compound	space group	system	method	remark	highest optical phonon frequency at Γ [cm⁻¹]
sodium actinium yttrium selenide (Na2AcYSe4)	P2/m, No. 10	-	r2SCAN meta-GGA	without LO-TO splitting	195
intermetallic TaWCu2	Pm, No. 6	-	HSE03	without LO-TO splitting	253
KPSSe2	Immm, No. 71	-	HSE06 hybrid DFT	without LO-TO splitting	535
LaPbSbO6	P312, No. 149	under biaxial strain of +2% in the (11-20) plane	GGA-PBEsol	without LO-TO splitting	623